Calculated properties

We ran harmonic transition-state theory on rev-vdW-DF2 on H2* dissociation to 2 H* on CH2CHCH2/Mo(321) at a coverage of 2.7 CH2CHCH2/nm² (lateral cell area: 1.11 nm²) (remark: this method missed its lab check on clean surfaces' barriers) and found that its log10 k_fwd (s⁻¹) at 200 °C is 13.0, its log10 k_fwd (s⁻¹) at 300 °C is 13.0, its log10 k_fwd (s⁻¹) at 400 °C is 12.9, its log10 of the reverse rate constant in s⁻¹ at 300 °C, per site at unit coverages is 2.6 and its decadic logarithm of the reactive sticking coefficient at 300 °C in the absence of blocking by the layer is -0.2. When the reaction Rh(C2H4)2(acac)* → Rh(C2H4)2* + acac* on Rh(111) precovered with 10.2 H per nm² (1.57 nm² cell, acac: acetylacetonate) is calculated with harmonic transition-state theory on optB88-vdW//rev-vdW-DF2 (remark: the same calculation in rev-vdW-DF2 missed its lab check on clean surfaces' barriers; may be too fast, as any rise to the separated fragments isn't counted), the log10 k_fwd (s⁻¹) at 200 °C is 8.6, the log10 k_fwd (s⁻¹) at 300 °C is 9.5 and the log10 k_fwd (s⁻¹) at 400 °C is 10.1. When the SiH3CH3* → CH3* + SiH3* step on Si-terminated C54 TiSi2(111) at an I pre-coverage of 5.9 nm⁻² (lateral cell area: 1.36 nm²) is calculated with harmonic transition-state theory on optB88-vdW//rev-vdW-DF2 (remark: the same calculation in rev-vdW-DF2 missed its lab check on clean surfaces' barriers; the layer has a lower arrangement that the search missed; DFT didn't follow the whole path), the log10 k_fwd (s⁻¹) at 200 °C is -8.9, the log10 k_fwd (s⁻¹) at 300 °C is -5.7, the log10 k_fwd (s⁻¹) at 400 °C is -3.4 and the decadic logarithm of the reactive sticking coefficient at 300 °C in the absence of blocking by the layer is -16.9. When the reaction Ru(PhEt)(chd)* → Ru(chd)* + PhEt* on Ru(10-11) (PhEt: ethylbenzene, chd: 1,3-cyclohexadiene) is calculated with harmonic transition-state theory on r2SCAN+rVV10//rev-vdW-DF2 (remark: the same calculation in rev-vdW-DF2 missed its lab check on barriers; an adsorbed state has a lower form, perhaps behind a barrier; the path may rise further; only an estimate, as no saddle converged), the log10 k_fwd (s⁻¹) at 200 °C is 4.9, the log10 k_fwd (s⁻¹) at 300 °C is 6.3 and the log10 k_fwd (s⁻¹) at 400 °C is 7.3. When RuCl2(CO)* → RuCl(CO)* + Cl* on Al/Ru-terminated RuAl(110) is calculated with harmonic transition-state theory on optB88-vdW//rev-vdW-DF2 (remark: the same calculation in rev-vdW-DF2 missed its lab check on barriers), the log10 k_fwd (s⁻¹) at 200 °C is 10.7, the log10 k_fwd (s⁻¹) at 300 °C is 11.0, the log10 k_fwd (s⁻¹) at 400 °C is 11.2 and the log10 of the reverse rate constant in s⁻¹ at 300 °C, per site at unit coverages is 9.4. When cyclo[CH(SiH3)CHCHCHCH](ads) → cyclo[CH(SiH2)CHCHCHCH](ads) + H(ads) over Si-terminated Mo5Si3 (110) is calculated with harmonic transition-state theory on RPBE//rev-vdW-DF2 (remark: it probably has a faster way to split; no saddle was found on the path), the log10 k_fwd (s⁻¹) at 200 °C is 11.3, the log10 k_fwd (s⁻¹) at 300 °C is 11.7, the log10 k_fwd (s⁻¹) at 400 °C is 12.0, the log10 of the reverse rate constant in s⁻¹ at 300 °C, per site at unit coverages is 4.1 and the log10 of the reactive sticking probability at 300 °C is -4.5. We ran harmonic transition-state theory on rev-vdW-DF2 on splitting of chemisorbed CH3C(CH3)N into adsorbed CH3CCH3 and a nitrogen adatom on Al-terminated Ni2Al3(10-11) (remark: this method missed its lab check on barriers) and found that its log10 k_fwd (s⁻¹) at 200 °C is 5.6, its log10 k_fwd (s⁻¹) at 300 °C is 7.1, its log10 k_fwd (s⁻¹) at 400 °C is 8.1 and its log10 of the reverse rate constant in s⁻¹ at 300 °C, per site at unit coverages is -0.7. When the reaction Ir(MeCp)(chd)* → Ir(cyclo[C(CH2)CHCHCHCH])(chd)* + H* on Ir(100) (chd: 1,3-cyclohexadiene) is calculated with harmonic transition-state theory on optB88-vdW//rev-vdW-DF2 (remark: the same calculation in rev-vdW-DF2 missed its lab check on barriers; an adsorbate's ring lies on the surface, and has nearly left its metal), the log10 k_fwd (s⁻¹) at 200 °C is 5.0, the log10 k_fwd (s⁻¹) at 300 °C is 6.3, the log10 k_fwd (s⁻¹) at 400 °C is 7.3 and the log10 of the reverse rate constant in s⁻¹ at 300 °C, per site at unit coverages is -6.5. When the reaction NiCl2* + Si* → NiCl* + SiCl* on Si-terminated NiSi2(111) precovered with 15.6 Si per nm² (1.15 nm² cell) is calculated with harmonic transition-state theory on optB88-vdW//rev-vdW-DF2 (remark: the same calculation in rev-vdW-DF2 missed its lab check on clean surfaces' barriers; an adsorbed state may be short-lived; it may split as it lands; the surface itself rearranges; a lower path, on which other bonds change too, may exist; the path may rise further; only an estimate, as no saddle converged), the log10 of the forward rate constant in s⁻¹ at 200 °C, per site at unit coverages is 5.8, the log10 of the forward rate constant in s⁻¹ at 300 °C, per site at unit coverages is 7.0 and the log10 of the forward rate constant in s⁻¹ at 400 °C, per site at unit coverages is 7.8. We ran harmonic transition-state theory on r2SCAN+rVV10//rev-vdW-DF2 on SiCl4* → SiCl3* + Cl* over Si-terminated TaSi2(10-12) in the presence of 3.9 N(CH3)2 per nm² (lateral cell area: 1.53 nm²) (remark: the same calculation in rev-vdW-DF2 missed its lab check on clean surfaces' barriers; the barrier may be too low, as DFT didn't follow the whole path; may be too fast, as any rise to the separated fragments isn't counted) and found that its log10 k_fwd (s⁻¹) at 200 °C is -2.3, its log10 k_fwd (s⁻¹) at 300 °C is 0.4, its log10 k_fwd (s⁻¹) at 400 °C is 2.3 and its decadic logarithm of the reactive sticking coefficient at 300 °C in the absence of blocking by the layer is -12.0. We ran harmonic transition-state theory on optB88-vdW//rev-vdW-DF2 on the surface reaction SiH2Cl2* → SiH2Cl* + Cl* on CoSi (100), Co/Si-terminated, carrying 1.9 Cp per nm² beforehand (lateral cell area: 1.56 nm²) (remark: the same calculation in rev-vdW-DF2 missed its lab check on clean surfaces' barriers; the barrier may be too high, as the path starts above the reactants' lowest state) and found that its log10 k_fwd (s⁻¹) at 200 °C is 7.7, its log10 k_fwd (s⁻¹) at 300 °C is 8.6, its log10 k_fwd (s⁻¹) at 400 °C is 9.2, its log10 of the reverse rate constant in s⁻¹ at 300 °C, per site at unit coverages is 7.7 and its decadic logarithm of the reactive sticking coefficient at 300 °C in the absence of blocking by the layer is 0.0. We ran harmonic transition-state theory on r2SCAN+rVV10//rev-vdW-DF2 on the surface reaction CH3CHCH2* → CH3CHCH* + H* on aluminum-terminated D023-ZrAl3(110) (remark: the same calculation in rev-vdW-DF2 missed its lab check on barriers) and found that its log10 k_fwd (s⁻¹) at 200 °C is 1.3, its log10 k_fwd (s⁻¹) at 300 °C is 3.4, its log10 k_fwd (s⁻¹) at 400 °C is 4.8, its log10 of the reverse rate constant in s⁻¹ at 300 °C, per site at unit coverages is 2.0 and its log10 of the reactive sticking probability at 300 °C is -5.9. When the reaction CH3C(O)CHC(CH2)O* → CH3C(O)CHCCH2* + O* on Si-terminated PtSi(011) (axes b < a < c) precovered with 15.8 Si per nm² (1.58 nm² cell) is calculated with harmonic transition-state theory on optB88-vdW//rev-vdW-DF2 (remark: the same calculation in rev-vdW-DF2 missed its lab check on clean surfaces' barriers; the surface itself rearranges; the layer rearranges into a higher form than its reference, and a lower one may exist; the search may have missed a lower arrangement of the layer; the barrier may be too low, as DFT didn't follow the whole path), the log10 k_fwd (s⁻¹) at 200 °C is 7.7, the log10 k_fwd (s⁻¹) at 300 °C is 8.7, the log10 k_fwd (s⁻¹) at 400 °C is 9.5 and the log10 of the reverse rate constant in s⁻¹ at 300 °C, per site at unit coverages is 4.0. When the elementary step Co(CH2CHCH2)(CO)3* → Co(CH2CHCH2)(CO)2* + CO* over the Si termination of CoSi2(111) in the presence of preadsorbed iodine (6.1 atoms/nm²) (lateral cell area: 1.49 nm²) is calculated with harmonic transition-state theory on optB88-vdW//rev-vdW-DF2 (remark: the same calculation in rev-vdW-DF2 missed its lab check on clean surfaces' barriers; the barrier may be far too high, as the path may not begin at the reactant's lowest pose; the layer rearranges into a higher form than its reference, and a lower one may exist; the search may have missed a lower arrangement of the layer; no saddle was found on the path; may be too fast, as any rise to the separated fragments isn't counted), the log10 k_fwd (s⁻¹) at 200 °C is 0.2, the log10 k_fwd (s⁻¹) at 300 °C is 2.4, the log10 k_fwd (s⁻¹) at 400 °C is 4.0 and the decadic logarithm of the reactive sticking coefficient at 300 °C in the absence of blocking by the layer is -10.0. We ran harmonic transition-state theory on optB88-vdW//rev-vdW-DF2 on the reaction NiCp(NO)* → Ni(cyclo[CCHCHCHCH])(NO)* + H* on Ni/Si-terminated NiSi(111) precovered with 2.6 N(CH3)2 per nm² (lateral cell area: 1.16 nm²) (remark: the same calculation in rev-vdW-DF2 missed its lab check on clean surfaces' barriers; the layer rearranges into a higher form than its reference, and a lower one may exist; an adsorbed state may be short-lived; a lower path may have been missed; may be too fast, as any rise to the separated fragments isn't counted) and found that its log10 k_fwd (s⁻¹) at 200 °C is -3.0, its log10 k_fwd (s⁻¹) at 300 °C is -0.1 and its log10 k_fwd (s⁻¹) at 400 °C is 1.9. We ran harmonic transition-state theory on optB88-vdW//rev-vdW-DF2 on SiI3N(CH3)2* → N(CH3)2* + SiI3* on the Si-terminated HfSi(210) surface (b < c < a) (remark: the same calculation in rev-vdW-DF2 missed its lab check on barriers; an adsorbate has partly split; it probably has a faster way to split; only an estimate, as no saddle converged) and found that its log10 k_fwd (s⁻¹) at 200 °C is 10.5, its log10 k_fwd (s⁻¹) at 300 °C is 10.8, its log10 k_fwd (s⁻¹) at 400 °C is 10.9 and its log10 of the reverse rate constant in s⁻¹ at 300 °C, per site at unit coverages is 4.2.